Computed values

HSE12s predicts that the HfNb2MoC4 (010) surface (space group C2/m) (7.9 Å thin film) has a density of states within about 0.2 eV of the Fermi level of 0.361 states/eV per atom. r2SCAN gives a neutral Ru vacancy (next to 4 Rh and 8 Ru) in Ru2RhPt (space group P4mm) (32-atom supercell, referenced to the pure elements) a formation energy of 2.62 eV.